DFT results

1. tetragonal Zn$_2$Ni$_2$SbAs in P4mm, -1% axial strain in the [001] direction: optB88-vdW DOS near E$_F$ (about ±0.2 eV) 0.440 states/eV per atom
2. monoclinic MoZr$_2$HfC$_2$N$_2$ in Cm: LDA DOS near E$_F$ (about ±0.2 eV) 0.503 states/eV per atom
3. trigonal Ti$_2$S$_3$Se in P3m1, using the Mo$_2$S$_3$Se cell parameters: r2SCAN+rVV10 DOS near E$_F$ (about ±0.2 eV) 0.275 states/eV per atom
4. monoclinic FeCrB$_8$ in P2/m, biaxial ε$_∥$ = +2.4%, (001) plane: LAK (remark: doubtful: the average over energy may be far from the value at the Fermi level itself, and can even change the other way) DOS near E$_F$ (about ±0.2 eV) 0.094 states/eV per atom